r2SCAN gives MnFe3O2N3 [P3m1] a heat of formation of -0.7 eV per atom.
r2SCAN+rVV10 predicts that CsRbWMo2Tc3Sb3Se3 [P2_1/m, monoclinic] has a modulus of rigidity of 18 GPa and a Young's modulus of 45 GPa.
r2SCAN+U predicts that PbCu7W8O32 [C2, monoclinic] has a heat of formation of -1.7 eV per atom.
r2SCAN+rVV10 gives K4Ba8SbAs3O4 [Pmm2, orthorhombic] a calculated Eg^dir of 1.16 eV.
r2SCAN predicts that the (112) surface of La2AlRhO6 [P21/c] has an ionization potential (IP) of 5.2 eV.
r2SCAN gives the Ni5Cu6Ga(0001) surface [P6_3, hexagonal] a surface energy σ of 1.5 J/m2.
r2SCAN predicts that the tungsten disilicide(010) surface [C2/c, monoclinic] has a surface energy σ of 2.1 J/m2.
HSE06 predicts that GdHfTaO6 [Pna21] has a heat of formation of -3.4 eV per atom.